First-principles data

Crystal; Space group; Theory; Surface energy [J/m²]
AgNa3Te2(121); Ibam, #72; r²SCAN+rVV10; 0.3
Al3Tc3Zr2Sc4(01-14); P-3m1, #164; r2SCAN; 1.8
spinel Rh2MnO4(331); -; r²SCAN+U; 1.8
NdCs2IO6(331); Fm-3m, #225; r²SCAN+rVV10; 1.2